Calculations on ordered CsHgBrI<sub>1.5</sub>Cl<sub>0.5</sub> [Pm] (-0.8% uniaxial strain along [001]) with HSE (remark: doubtful: it relaxed to a cell whose proportions differ from the given one's by over 8%) yield a volume of 48.6 Å³/atom. Calculations on YRu3AlSn [P63/mmc] (+2.4% biaxial strain in the (0001) plane) with r²SCAN yield a volume of 18.7 Å³/atom. Calculations on Al<sub>4</sub>Cu<sub>2</sub>Co [C2/m] (+3% biaxial strain in the (001) plane) with HISS yield a volume of 13.4 Å³/atom. With r²SCAN, we obtain for GeBi3O7 [C2221] a volume of 13.7 Å³/atom.